α-cristobalite SiO2(101) with 4.9 single silanols per nm², band of the torsion of CH3 bonded to C (mixed with the skeletal bend at N bonded to two C and Hf; 2 modes per cell) at the reacting site after the step O-H* + Hf(NEt2)4 → O-Hf(NEt2)3* + HNEt2, 1.6 nm² cell; r2SCAN+rVV10 (remark: such values missed their lab check in r2SCAN+rVV10; the product may have lower forms; less sure, as it couples to atoms that were held); harmonic vibrational frequency (intensity-weighted average): 317 cm^-1; harmonic frequency ω of the deuterated analog (D for H): 264 cm^-1
bare Si(100), with buckled dimers (p(2×2)), band of the antisymmetric C-H stretch of CH3 bonded to N (the higher in wavenumber of 2 such; 9 modes per cell) at the reacting site after the step HfCp(NMe2)3 → Hf(C5H5)(NMe2)2* + NMe2*, 1.2 nm² cell; r2SCAN+rVV10 (remark: the product may have lower forms); harmonic vibrational frequency (intensity-weighted average): 3052 cm^-1; anharmonic wavenumber ν̃_anh (Morse approximation): 2914 cm^-1; harmonic frequency ω of the deuterated analog (D for H): 2260 cm^-1